When monoclinic PdAg3Au2Sn2 (Pm) is calculated with GGA-PBE, the energy of formation is -0.12 eV/atom.